| crystal | system | functional | remark | initial-state In 1s binding-energy shift (relative to its element's mean in the defect-free film) [eV] | initial-state In 1s binding-energy shift (relative to the same atom without the defect) [eV] |
|---|---|---|---|---|---|
| low-density non-crystalline InGaZnO4 (mass density 5.24 g/cm³) | In atom (bonded to 4 O and 1 H; to 5 O without the defect; 1.81 Å from the defect) at an O vacancy holding one H (charge -1; as H on metal; the missing O was bonded to 1 In and 2 Zn; nearest metals Zn at 1.9 Å, In at 2.4 Å, Zn at 2.8 Å, Ga at 3.2 Å and Ga at 3.4 Å) | r²SCAN | not checked against measurements; a learned potential made the glass; metals trap two of the electrons, and in HSE06 such forms are almost never as stable as charge +1; without the cell's charged background, about 0.2 eV higher per unit of positive charge; with the core hole its sign may differ | 0.54 | 0.41 |
| amorphous indium gallium zinc oxide with an atomic ratio of In:Ga:Zn = 5:1:3 | In atom (bonded to 6 O; 3.35 Å from the defect) at interstitial H (charge +1; as a hydroxyl; nearest metals In at 2.6 Å, Zn at 2.6 Å, In at 2.6 Å, In at 2.6 Å and In at 2.7 Å) | r²SCAN | not checked against measurements; a learned potential made the glass; without the cell's charged background, about 0.2 eV higher per unit of positive charge; with the core hole its sign may differ | 0.37 | 0.10 |
| amorphous indium gallium zinc oxide with an atomic ratio of In:Ga:Zn = 1:2:1 | In atom (bonded to 5 O; 3.37 Å from the defect) at interstitial H (charge -1; as a hydroxyl; nearest metals Ga at 2.4 Å, In at 2.5 Å, Ga at 3.0 Å, In at 3.3 Å and Ga at 3.3 Å) | r²SCAN | not checked against measurements; a learned potential made the glass; metals trap two of the electrons, and in HSE06 such forms are almost never as stable as charge +1; includes a lasting rearrangement of the glass; without the cell's charged background, about 0.2 eV higher per unit of positive charge; with the core hole its sign may differ | -0.11 | 0.06 |
| amorphous indium gallium zinc oxide with an atomic ratio of In:Ga:Zn = 3:1:2 | In atom (bonded to 6 O; 3.43 Å from the defect) at interstitial H (charge -1; as H on metal; nearest metals Zn at 1.7 Å, In at 1.9 Å, Ga at 2.4 Å, Zn at 3.2 Å and In at 3.3 Å) | r²SCAN | not checked against measurements; a learned potential made the glass; usually not the lowest form at this charge; without the cell's charged background, about 0.2 eV higher per unit of positive charge; with the core hole its sign may differ | 0.13 | -0.09 |
| amorphous In-Ga-Zn oxide (In:Ga:Zn = 2:1:1) | In atom (bonded to 5 O; 2.51 Å from the defect) at interstitial H (charge -1; as a hydroxyl; nearest metals In at 2.5 Å, In at 2.7 Å, Zn at 2.8 Å, Zn at 2.8 Å and In at 2.9 Å) | r²SCAN | not checked against measurements; a learned potential made the glass; the structure isn't a minimum in HSE06; metals trap two of the electrons, and in HSE06 such forms are almost never as stable as charge +1; includes a lasting rearrangement of the glass; without the cell's charged background, about 0.2 eV higher per unit of positive charge; with the core hole its sign may differ | 0.22 | 0.33 |
| amorphous indium gallium zinc oxide with an atomic ratio of In:Ga:Zn = 4:2:3 | In atom (bonded to 5 O; 3.67 Å from the defect) at interstitial H (charge -1; as a hydroxyl; nearest metals In at 2.4 Å, In at 2.5 Å, Ga at 2.9 Å, Ga at 2.9 Å and In at 3.1 Å) | r²SCAN | not checked against measurements; a learned potential made the glass; it may ionize in a larger cell; metals trap two of the electrons, and in HSE06 such forms are almost never as stable as charge +1; includes a lasting rearrangement of the glass; without the cell's charged background, about 0.2 eV higher per unit of positive charge; with the core hole its sign may differ | -0.01 | 0.07 |
| amorphous indium gallium zinc oxide with an atomic ratio of In:Ga:Zn = 2:2:1 | In atom (bonded to 6 O; 2.67 Å from the defect) at interstitial H (charge +1; as a hydroxyl; nearest metals Ga at 2.3 Å, Ga at 2.5 Å, Ga at 2.6 Å, In at 2.7 Å and In at 3.5 Å) | r²SCAN | not checked against measurements; a learned potential made the glass; includes a lasting rearrangement of the glass; without the cell's charged background, about 0.2 eV higher per unit of positive charge; with the core hole its sign may differ | -0.02 | -0.03 |
| amorphous In-Ga oxide (In:Ga = 1:2) | In atom (bonded to 5 O; 3.50 Å from the defect) at an O vacancy holding two H (charge +2; as one H on metal and a hydroxyl; the missing O was bonded to 1 In and 2 Ga; nearest metals Ga at 1.8 Å, In at 2.1 Å, Ga at 2.2 Å, In at 3.3 Å and Ga at 3.6 Å) | r²SCAN | not checked against measurements; a learned potential made the glass; the structure isn't a minimum in HSE06; without the cell's charged background, about 0.2 eV higher per unit of positive charge; with the core hole its sign may differ | -0.03 | -0.08 |
| amorphous indium gallium zinc oxide with an atomic ratio of In:Ga:Zn = 2:1:2 | In atom (neighbours O at 2.11, 2.16, 2.16, 2.33 and 2.37 Å; H at 1.81 Å; nearest metal Zn at 3.00 Å; 1.81 Å from the defect) at interstitial H (charge -1; as H on metal; nearest metals In at 1.8 Å, In at 2.0 Å, In at 3.0 Å, Ga at 3.0 Å and Zn at 3.2 Å) | r²SCAN | not checked against measurements; a learned potential made the glass; usually not the lowest form at this charge; without the cell's charged background, about 0.2 eV higher per unit of positive charge; with the core hole its sign may differ | -0.04 | -0.53 |
| non-crystalline In2O3 | In atom (bonded to 5 O; 3.23 Å from the defect) at interstitial H (charge +1; as a hydroxyl; nearest metals In at 2.9 Å, In at 2.9 Å, In at 2.9 Å, In at 3.1 Å and In at 3.1 Å) | r²SCAN | not checked against measurements; a learned potential made the glass; without the cell's charged background, about 0.2 eV higher per unit of positive charge; with the core hole its sign may differ | -0.06 | 0.04 |
| amorphous InGaO_x (In/Ga = 3/1) | In atom (bonded to 5 O; to 6 O without the defect; 2.28 Å from the defect) at an O vacancy (charge 0; the missing O was bonded to 4 In; nearest metals In at 1.9 Å, In at 2.1 Å, In at 2.3 Å, In at 3.0 Å and Ga at 3.2 Å) | r²SCAN | not checked against measurements; a learned potential made the glass; it may ionize in a larger cell; with the core hole its sign may differ | -0.51 | 0.28 |